DFT results

Crystal & Symmetry & Functional & Result \\
\hline
PuBiNa$_{2}$O$_{6}$ & #146 & DFT-r2SCAN & hole mass (in the ab plane) 2.6 m_e; hole mass (along c) 0.66 m_e \\
empressite (AgTe) & - & r2SCAN+rVV10 & hole mass (along a) 0.87 m_e; hole mass (along b) 0.96 m_e; hole mass (along c) 2.4 m_e \\
Bi$_{2}$Au$_{2}$Na$_{3}$K & #6 & r2SCAN+rVV10 & hole mass (along b) 0.19 m_e; hole mass (at 19° from the normal to the ab plane) 0.90 m_e; hole mass (at 19° from a) 2.1 m_e \\
LiPb2US5 & Cmc21 & r2SCAN+rVV10 & hole mass (along a) 0.39 m_e; hole mass (along c) 1.8 m_e; hole mass (along b) 5.0 m_e \\
GaCuI$_{4}$ & #82 & r2SCAN+rVV10 & hole mass (in the ab plane) 1.7 m_e; hole mass (along c) 1.6 m_e \\
In3AlO6 & R-3 & DFT-r2SCAN & hole mass (in the ab plane) 4.2 m_e; hole mass (along c) 3.2 m_e \\
MgH$_{4}$S$_{2}$I$_{2}$ & #35 & r2SCAN+rVV10 & hole mass (along a) 0.48 m_e; hole mass (along b) 1.6 m_e; hole mass (along c) 3.2 m_e \\
CaAs$_{2}$F$_{12}$ & #115 & r2SCAN+rVV10 & hole mass (in the ab plane) 8.5 m_e; hole mass (along c) 3.9 m_e \\
CsYZn2Cl8 & R-3 & r2SCAN+rVV10 & hole mass (in the ab plane) 5.8 m_e \\
CrAg$_{2}$O$_{4}$ & #70 & DFT-r2SCAN & hole mass (along b) 1.2 m_e; hole mass (along a) 1.3 m_e; hole mass (along c) 5.5 m_e \\
ZrCuNS & #166 & DFT-r2SCAN & hole mass (in the ab plane) 0.93 m_e; hole mass (along c) 3.2 m_e \\
K$_{2}$HI$_{2}$O$_{6}$Cl & #29 & DFT-r2SCAN & hole mass (along a) 1.5 m_e; hole mass (along c) 8.0 m_e; hole mass (along b) 12 m_e \\
GeSbSe & #12 & r2SCAN+rVV10 & hole mass (along b) 0.10 m_e; hole mass (at 17° from c) 0.95 m_e; hole mass (at 17° from the normal to the bc plane) 1.8 m_e \\
SnBa$_{2}$OF$_{6}$ & #9 & DFT-r2SCAN & hole mass (at 6° from c) 4.0 m_e; hole mass (at 6° from the normal to the bc plane) 12 m_e; hole mass (along b) 14 m_e \\
NpAc$_{3}$K$_{3}$S$_{8}$ & #166 & r2SCAN+rVV10 & hole mass (in the ab plane) 5.2 m_e \\
Cu2Br3Cl & C2/m & r2SCAN+rVV10 & hole mass (along b) 0.33 m_e \\
NiCuSbS$_{4}$ & #74 & DFT-r2SCAN & hole mass (along b) 0.67 m_e; hole mass (along a) 1.3 m_e; hole mass (along c) 3.2 m_e \\
Na3NbOF6 & P212121 & DFT-r2SCAN & hole mass (along a) 12 m_e \\
Ag$_{3}$Rb$_{2}$FrAs$_{2}$ & #166 & r2SCAN+rVV10 & hole mass (in the ab plane) 0.99 m_e; hole mass (along c) 0.85 m_e \\
Zn$_{2}$CdMgSe$_{4}$ & #121 & r2SCAN+rVV10 & hole mass (in the ab plane) 0.78 m_e; hole mass (along c) 0.87 m_e \\
ScPSe$_{2}$S$_{2}$ & #2 & r2SCAN+rVV10 & hole mass (at 11° from the normal to the ac plane) 0.73 m_e; hole mass (at 12° from c) 1.9 m_e; hole mass (at 4° from a) 6.5 m_e \\
Bi$_{2}$PbTe$_{2}$Se$_{2}$ & #166 & r2SCAN+rVV10 & hole mass (in the ab plane) 0.21 m_e; hole mass (along c) 0.33 m_e \\
NaCuZnF6 & P-31c & DFT-r2SCAN & hole mass (in the ab plane) 8.1 m_e \\
MnS$_{2}$ & #12 & r2SCAN+rVV10 & hole mass (along a) 0.31 m_e; hole mass (along b) 0.59 m_e; hole mass (normal to the ab plane) 5.7 m_e \\